Computed values

Formula & System & Method & Remark & Result \\
\hline
low-density a-InGaZnO4 (5.24 g/cm³) with interstitial F & total charge -1, fluoride configuration, F bonded 1.96 Å from one Zn and 1.98 Å from another & r²SCAN & a learned potential made the glass & highest harmonic wavenumber of the defect's atoms, with the host held 448 cm-1; Bader charge of that F -0.80 e \\
EtI adsorbed on 4H-SiC(0001), with one OH on each top Si atom & 1.02 intact molecules per nm² & r2SCAN+rVV10 & an idealized termination & deformation energy of the surface 0.02 eV; deformation energy of the adsorbate 0.00 eV; interaction energy of the deformed adsorbate and surface -0.39 eV; nonlocal dispersion term of the adsorption energy -0.25 eV \\